Calculated properties

1. ZrGeSi2O8 [P2/m], ε_biax = +2% in the (100) plane: GGA-PBE CBM effective mass 0.61 m0
2. TiO2 [P3221], -1.6% uniaxial deformation along [1-100]: GGA-PBEsol CBM effective mass 1.15 m0; vs lab value: unstrained TiO2 (anatase, I41/amd): electron mass 1 m_e (smallest effective mass, slightly oxygen-deficient)